Simulation summary

| compound | symmetry | system | method | result |
|---|---|---|---|---|
| BaMoWO6 | P-31c | - | r2SCAN meta-GGA | density of states within about 0.4 eV of the Fermi level 0.267 states/eV per atom; spin polarisation near the Fermi level 99.24 %; largest spin moment on one atom 1.571 μB; energy relative to the P312 order 0.050 meV/atom |
| CoNi4Si10 | C2/m | -1% [001] uniaxial strain | r2SCAN meta-GGA | lattice constant a 12.55 Å; lattice constant b 3.801 Å; lattice constant c 9.176 Å; density 5.007 g/cm³; mean distance to the nearest neighbour 2.295 Å; shortest distance from Ni to its first shell of neighbours 2.296 Å |